DFT results

BiSi4N7 [F-43m, no. 216] was studied in DFT (r2SCAN), where its magnetic moment equals 0.00 μB/atom.

Within r2SCAN+rVV10, Ag39Te4 [P-42m] is found to have a magnetic moment of 0.00 μB/atom.

Within r2SCAN+rVV10, Ta3P [I-42m, no. 121] is found to have a magnetic moment of 0.00 μB/atom.

Within DFT (r2SCAN), Li3Ta8Ir8Al3Sn5 [R3m, no. 160] is found to have a magnetic moment of 0.00 μB/atom.

Ta3Ru8Al5 [P4/mmm] was studied in DFT (r2SCAN), where its magnetic moment equals 0.00 μB/atom.

Sc6V24C25 [Cm, no. 8] was studied in DFT (r2SCAN), where its magnetic moment equals 0.00 μB/atom.

MgBe8C3N2 [P-3m1, no. 164] was studied in DFT (r2SCAN), where its magnetic moment equals 0.00 μB/atom.

Ni16TlGe15 [Pm] was studied in DFT (r2SCAN), where its magnetic moment equals 0.00 μB/atom.

K2TiTe3 [C2/m, no. 12] was studied in r2SCAN+rVV10, where its magnetic moment equals 0.00 μB/atom.

ordered Sr0.5Ca1.5O3 [P4/nmm, no. 129] was studied in r2SCAN+rVV10, where its magnetic moment equals 0.00 μB/atom.

Within DFT (r2SCAN), Pb2CdS2F2 [P4_2/nmc, no. 137] is found to have a magnetic moment of 0.00 μB/atom.

Ni4Al3Si2 [R-3m] was studied in DFT (r2SCAN), where its magnetic moment equals 0.00 μB/atom.

Within DFT (r2SCAN), Pt3B [Cm, no. 8] is found to have a magnetic moment of 0.00 μB/atom.

Within DFT (r2SCAN), In12Ga11Si2P23 [Pm] is found to have a magnetic moment of 0.00 μB/atom.

Within DFT (r2SCAN), Ag4MnRu3(SO4)8 [C2/m, no. 12] is found to have a magnetic moment of 0.02 μB/atom.

LiTlMg2Zn4S8 [P-42m] was studied in r2SCAN+rVV10, where its magnetic moment equals 0.00 μB/atom.

Within DFT (r2SCAN), Lu6Zr21C26 [Fm-3m, no. 225] is found to have a magnetic moment of 0.02 μB/atom.

GaAl2Te3 [C2/m, no. 12] was studied in r2SCAN+rVV10, where its magnetic moment equals 0.00 μB/atom.

KSbO3-type potassium bismuthate was studied in DFT (r2SCAN), where its magnetic moment equals 0.00 μB/atom.

Within DFT (r2SCAN), RbSc4S6 [P2/m, no. 10] is found to have a magnetic moment of 0.00 μB/atom.

Within hybrid DFT (HSE06), Gd2MgZrO6 [P21/c] (remark: the magnetic order is undecided) is found to have a magnetic moment of 0.00 μB/atom.

Within vdW-DF3-opt2, Si31P2Se32S31 [P1, no. 1] is found to have a magnetic moment of 0.00 μB/atom.

MnFeNi4Rh2 [I4/mmm, no. 139] was studied in DFT (r2SCAN), where its magnetic moment equals 1.38 μB/atom.

Within DFT (r2SCAN), Sr3MoO6 [P21/c] is found to have a magnetic moment of 0.00 μB/atom.